DFT results

crystal	symmetry	case	measured	method	result
Cl6Pb2Pd	#14	point defect Br_Cl (site 3 of 3), dopant: Br, 8.33%	-	CAM-B3LYP	computed widest gap near the Fermi level 5.937 eV; computed gap between filled and empty levels 5.937 eV
PtN2	Pa-3	-	-	DD-r2SCANH	computed widest gap near the Fermi level 1.988 eV; computed gap between filled and empty levels 1.988 eV
La2S3	#12	point defect Bi_S (site 2 of 2), dopant: Bi, 16.7%	undoped La2S3 (phase not stated): band gap = 2.8 eV	DD-r2SCANH	computed widest gap near the Fermi level 1.380 eV; computed gap between filled and empty levels 1.380 eV; net spin moment of the cell 1 μB; largest spin moment on one atom 0.574 μB
AsCd2Mg2Te7Zn4	#8	distant dopant pair	-	GGA-PBEsol	computed widest gap near the Fermi level 1.105 eV; computed gap between filled and empty levels 0.000 eV